Simulation summary

Within r2SCAN+rVV10 with HSE06 band edges, cubic LiCl(100) with a hexagonal La(0001) overlayer (remark: this method failed a lab check: a barrier's change between two metals on one substrate) is found to have an electron injection barrier of 1.70 eV and a hole injection barrier of 6.19 eV. Measurements on Pt on ZnS find a Schottky barrier for electrons of 1.84 eV (300 K, n-type; average where reported values spread). Fm-3m Pt(111) on P63mc ZnS(0001)A [4H polytype] was studied in r2SCAN+rVV10 with HSE06 band edges (remark: this method failed a lab check: a barrier's change between two metals on one substrate), where its electron injection barrier equals 2.30 eV and its hole injection barrier equals 1.14 eV. Sc5Si3 on InGaAs2(110) was studied in r2SCAN with HSE06 band edges (remark: this method failed its lab check), where its electron injection barrier equals -0.13 eV and its hole injection barrier equals 0.65 eV. Within r2SCAN+rVV10 with HSE06 band edges, skutterudite CoSb₃(110) with an orthorhombic TiSi(110) overlayer (remark: this method failed a lab check: a barrier's change between two metals on one substrate) is found to have an electron injection barrier of 0.55 eV and a hole injection barrier of 0.24 eV. a CoGa contact to GaN(0001) was studied in r2SCAN with HSE06 band edges (remark: this method failed its lab check), where its electron injection barrier equals 1.15 eV and its hole injection barrier equals 2.01 eV. tetragonal Ba₃SiO₅(112) with an orthorhombic Ni₃B(011) overlayer was studied in r2SCAN+rVV10 with HSE06 band edges (remark: this method failed a lab check: a barrier's change between two metals on one substrate), where its electron injection barrier equals 3.73 eV and its hole injection barrier equals 1.21 eV. Sr5Ge3 on GaAs(001) was studied in r2SCAN with HSE06 band edges (remark: this method failed its lab check), where its electron injection barrier equals 0.82 eV and its hole injection barrier equals 0.41 eV. Within r2SCAN with hybrid band edges, amorphous Si0.6Ho0.4O1.8 on monolayer MoTe2 (remark: a learned potential made the glass; this method failed its lab check; 4f levels left out) is found to have a conduction band offset of Si₀.₆Ho₀.₄O₁.₈ with respect to MoTe₂ of 2.459 eV and a valence band offset of MoTe₂ with respect to Si₀.₆Ho₀.₄O₁.₈ of 3.882 eV.